- AuAl$_8$ in I4/mmm: EAM (force field) lowest optical phonon at the zone centre (negative if imaginary) 90.12 cm⁻¹
- Zr$_3$TiWSi$_3$ in P$\bar{6}$c2, neutral titanium antisite on the tungsten site (TiW), 32-atom supercell: r²SCAN density of states within about 0.4 eV of the Fermi level 0.534 states/eV per atom
- A15 V3Pt in Pm-3n: PBEsol+DMFT theoretical band gap 0.00 eV [experiment: band gap 0 eV (A15, a metal, no gap)]
- ZrW$_2$Cr$_3$N$_6$ in P312: HSE06 (remark: doubtful) largest spin moment on one atom 2.599 μB